Q: What does PBEsol give for WSiC2 (P3m1) (strained +2.25% in shear between [11-20] and [0001])?
A: The N(E) within ~0.4 eV of E_F is 0.326 states/eV per atom, the strain energy is 0.497 meV/atom and the shear stress τ is -0.295 GPa.

Q: What does PBE give for TiSi2NbC4 (P3m1) (-2.4% biaxial strain in the (0001) plane)?
A: The N(E) within ~0.2 eV of E_F is 0.320 states/eV per atom.

Task: estimate the PBEsol result for Li2TiGeO5 (P4/nmm) (under 5 GPa pressure).
Answer: average volume per atom 10.2 A^3/atom

Q: What does RPBE+SOC give for Zn2Bi (P6/mmm)?
A: The mean magnitude of the group velocity on the Fermi surface is 9.101 10⁵ m/s.

Q: What does HSE06@PBE give for LiF (under 6 GPa pressure)?
A: The computed smallest direct gap is 12.15 eV.
As measured, LiF (Fm-3m) at ambient pressure has a band gap of 13.6 eV (direct).

Q: What does PBE+U give for CdCrB3O7 (Cmme)?
A: The average volume per atom is 9.0 A^3/atom.

Task: estimate the PBE+D4 result for As2SeTe2 (C2/m).
Answer: formation enthalpy 0.01 eV per atom

Task: estimate the HSE06 result for ordered PbSn4Se2.5Te2.5 (Cm) (-1.6% equibiaxial strain in (001)).
Answer: computed VBM–CBM gap 0.17 eV